Simulation summary

HfSiW in Pnma, no. 62 by HISS -> density of states within about 0.4 eV of the Fermi level 0.283 states/eV per atom
BiYZr in I4/mmm, no. 139 by r2SCAN+rVV10 -> density of states within about 0.4 eV of the Fermi level 0.907 states/eV per atom
Pt2Ag in P3, neutral Ag vacancy (next to 5 Ag and 7 Pt), 36-atom cell by MGGAC -> density of states within about 0.4 eV of the Fermi level 0.737 states/eV per atom
CGeSi in P-3m1, no. 164, neutral silicon antisite on the carbon site (Si<sub>C</sub>), simulation box of 24 atoms by r2SCAN meta-GGA -> density of states within about 0.4 eV of the Fermi level 0.084 states/eV per atom
Ga<sub>2</sub>ScZn<sub>4</sub> in P2/m, no. 10 by HSE06 hybrid DFT -> density of states within about 0.4 eV of the Fermi level 0.263 states/eV per atom
AlCu<sub>6</sub>Li in P4/mmm, no. 123 by LDA (VWN) -> density of states within about 0.4 eV of the Fermi level 0.298 states/eV per atom
As<sub>2</sub>CaCrNi in I-4m2, no. 119, substitutional molybdenum impurity at the chromium site (Mo<sub>Cr</sub>), 1/5 substitution by r2SCAN+rVV10 (remark: doubtful) -> density of states within about 0.4 eV of the Fermi level 0.393 states/eV per atom, spin polarisation near the Fermi level 61.57 %, net spin moment of the cell 10 μB, largest spin moment on one atom 2.898 μB
Ag<sub>2</sub>F<sub>6</sub>Ir in P-31m, no. 162, neutral vacant silver site (Va<sub>Ag</sub>), simulation box of 27 atoms by DFT-LDA -> density of states within about 0.4 eV of the Fermi level 0.609 states/eV per atom, spin polarisation near the Fermi level -50.37 %, net spin moment of the cell 3.999 μB, largest spin moment on one atom 0.777 μB
O<sub>6</sub>ScSr<sub>2</sub>Zr in C2/m, no. 12, substitutional nitrogen impurity at the oxygen site (N<sub>O</sub>) (3-fold site), 1/18 substitution by r2SCAN+D3(BJ) -> density of states within about 0.4 eV of the Fermi level 0.639 states/eV per atom
CrIr<sub>6</sub>Ru in P4/mmm, no. 123, substitutional cobalt impurity at the iridium site (Co<sub>Ir</sub>) (site 1 of 2), 1/24 substitution by r2SCAN meta-GGA -> density of states within about 0.4 eV of the Fermi level 0.875 states/eV per atom, spin polarisation near the Fermi level 9.05 %, net spin moment of the cell 11.02 μB, largest spin moment on one atom 2.558 μB
C<sub>5</sub>Nb<sub>2</sub>Si<sub>2</sub>Zr in P3m1, no. 156, substitutional germanium impurity at the carbon site (Ge<sub>C</sub>) (next to 3 Nb and 1 Si), 1/20 substitution by HSE06 hybrid DFT -> density of states within about 0.4 eV of the Fermi level 0.193 states/eV per atom
Ir<sub>4</sub>Mg<sub>8</sub>Sr in I4/mmm, no. 139, neutral magnesium interstitial (Mg<sub>i</sub>), simulation box of 52 atoms by SCAN+rVV10 -> density of states within about 0.4 eV of the Fermi level 0.587 states/eV per atom
Ga3AlN3As in Cm, Zn substituting for Al (site 1 of 2), 1 in 4 by DFT (PBEsol) (remark: doubtful: it relaxed to a cell whose proportions differ from the given one's by over 8%) -> density of states within about 0.4 eV of the Fermi level 0.051 states/eV per atom
Br<sub>6</sub>CsKU in F-43m, no. 216 by r2SCAN meta-GGA (remark: doubtful) -> density of states within about 0.4 eV of the Fermi level 0.600 states/eV per atom, spin polarisation near the Fermi level 100 %
NiO<sub>2</sub>Te in R-3m, no. 166 by DFT (PBEsol) -> density of states within about 0.4 eV of the Fermi level 0.550 states/eV per atom, largest spin moment on one atom 1.249 μB
La<sub>3</sub>ScSn<sub>12</sub> in P4/mmm, no. 123, neutral nitrogen in an interstitial position (N<sub>i</sub>), simulation box of 32 atoms by DFT (PBEsol) (remark: doubtful) -> density of states within about 0.4 eV of the Fermi level 0.531 states/eV per atom
Ca<sub>2</sub>Cu<sub>9</sub>Sr in C2/m, no. 12 by r2SCAN+D3(BJ) -> density of states within about 0.4 eV of the Fermi level 0.421 states/eV per atom
ordered W<sub>1.5</sub>Mo<sub>1.5</sub>Pt in P4mm, no. 99, substitutional gallium impurity at the platinum site (Ga<sub>Pt</sub>) (next to 4 Mo and 8 W), 1/8 substitution by r2SCAN+SOC -> density of states within about 0.4 eV of the Fermi level 0.702 states/eV per atom
Cu<sub>2</sub>HgS<sub>2</sub>SnTe<sub>2</sub> in C2, no. 5 by DFT-LDA (remark: doubtful: the average over energy may be far from the value at the Fermi level itself, and can even change the other way) -> density of states within about 0.4 eV of the Fermi level 0.147 states/eV per atom
Cu<sub>4</sub>Pt<sub>3</sub> in R3, no. 146 by HSE12s -> density of states within about 0.4 eV of the Fermi level 0.419 states/eV per atom
UPTe in I4/mmm, As substituting for P, 1 in 10 by BEEF-vdW -> density of states within about 0.4 eV of the Fermi level 1.695 states/eV per atom, spin polarisation near the Fermi level 74.48 %, net spin moment of the cell 17.73 μB, largest spin moment on one atom 1.834 μB
Al<sub>3</sub>Ni<sub>7</sub> in C2/m, no. 12, neutral aluminum antisite on the nickel site (Al<sub>Ni</sub>) (site 2 of 4), simulation box of 30 atoms by HSE12s -> density of states within about 0.4 eV of the Fermi level 0.346 states/eV per atom
InLaRh in P31m, no. 157, neutral vacant indium site (Va<sub>In</sub>), simulation box of 27 atoms by r2SCAN+SOC -> density of states within about 0.4 eV of the Fermi level 0.698 states/eV per atom
Co<sub>3</sub>FePd in Cmcm, no. 63 by BEEF-vdW -> density of states within about 0.4 eV of the Fermi level 0.950 states/eV per atom, spin polarisation near the Fermi level -62.50 %, largest spin moment on one atom 2.755 μB
CuGe<sub>4</sub>La<sub>2</sub>Mn<sub>3</sub> in P-4m2, no. 115 by DFT (PBEsol) -> density of states within about 0.4 eV of the Fermi level 0.642 states/eV per atom, spin polarisation near the Fermi level -17.30 %, largest spin moment on one atom 3.160 μB
C<sub>2</sub>PSbSc<sub>4</sub> in P-6m2, no. 187, substitutional arsenic impurity at the antimony site (As<sub>Sb</sub>), 1/4 substitution by r2SCAN-L -> density of states within about 0.4 eV of the Fermi level 0.237 states/eV per atom
ordered Ta<sub>1.5</sub>Nb<sub>0.5</sub>CN in P-6m2, no. 187 by DFT (PBEsol) -> density of states within about 0.4 eV of the Fermi level 0.497 states/eV per atom
BCaNRu in P4/nmm, no. 129 by r2SCAN meta-GGA -> density of states within about 0.4 eV of the Fermi level 0.479 states/eV per atom
CdF<sub>6</sub>K<sub>2</sub>Na in I4/m, no. 87, neutral vacant fluorine site (Va<sub>F</sub>) (2-fold site), simulation box of 30 atoms by DFT (PBEsol) (remark: doubtful: the average over energy may be far from the value at the Fermi level itself, and can even change the other way) -> density of states within about 0.4 eV of the Fermi level 0.502 states/eV per atom
AlGa<sub>3</sub>Ni<sub>3</sub>Pd in R3, no. 146, neutral carbon in an interstitial position (C<sub>i</sub>), simulation box of 32 atoms by DFT (PBEsol) -> density of states within about 0.4 eV of the Fermi level 0.261 states/eV per atom
MoNb<sub>2</sub>S<sub>8</sub>Ta in P1, no. 1, substitutional antimony impurity at the niobium site (Sb<sub>Nb</sub>) (site 2 of 2), 1/4 substitution by DFT (PBEsol) -> density of states within about 0.4 eV of the Fermi level 0.515 states/eV per atom
CuPd<sub>3</sub>Y<sub>4</sub> in Pmm2, no. 25 by HSE06 hybrid DFT -> density of states within about 0.4 eV of the Fermi level 0.541 states/eV per atom